Calculated properties

When triclinic Ca4Hg3Zn4F18 [P-1] is calculated with r²SCAN, the calculated EP at the smallest direct gap is 3.54 eV.